Computed values

When YAg₂GaS₄ (space group I-4) is calculated with r2SCAN (remark: without LO-TO splitting), the top optical phonon is 347 cm⁻¹.

We ran rev-vdW-DF2 on AlB₂N₃ (space group Cm) (uniaxial strain ∥ [100]: -1%) (remark: without LO-TO splitting) and found that its top optical phonon is 1291 cm⁻¹.

We ran r2SCAN on GaAlP₂ (space group Pmm2) and found that its energy of formation is -0.63 eV per atom.

When copper aluminium disulphide (space group P6₃/mmc) (uniaxial strain ∥ [11-20]: +2.4%) is calculated with HSE06, the computed band gap is 2.42 eV. In experiments on unstrained CuAlS2 (chalcopyrite, I-42d), the band gap is 3.5 eV.

When W2SnS3Se3 (space group Cm) (-1.6% biaxial strain in the (001) plane) is calculated with PET-OMat-S+D3(BJ) (machine-learned potential), the lowest optical phonon at the zone centre (negative if imaginary) is 60.12 cm⁻¹.

We ran PBEsol on Sc₃LuO₆ (space group P3m1) and found that its lowest optical phonon at the zone centre (negative if imaginary) is 85.31 cm⁻¹, its mean electronic relative permittivity is 5.060, its long-wavelength refractive index (mean over directions) is 2.249 and its birefringence (extraordinary less ordinary index) is -0.087.

We ran r²SCAN+D3(BJ) on Au₁₀ZnAg (space group C2/m) and found that its energy of formation is -0.07 eV per atom.

When SrYAl₄ (space group I-4m2) is calculated with r2SCAN (remark: without LO-TO splitting), the top optical phonon is 395 cm⁻¹.

When Sn₂Ge₉Pb (space group P3m1) is calculated with GFN1-xTB (tight binding) (remark: without LO-TO splitting), the top optical phonon is 273 cm⁻¹.

We ran SevenNet-l3i5 (machine-learned potential) on YScCd (space group I4mm) and found that its lowest optical phonon at the zone centre (negative if imaginary) is 74.13 cm⁻¹.

When strontium gallate (space group C2) is calculated with PBEsol, the mean electron mass is 0.35 electron masses.

We ran PET-OMat-S (machine-learned potential) on SrScAg₅ (space group I-4m2) and found that its lowest optical phonon at the zone centre (negative if imaginary) is 45.85 cm⁻¹.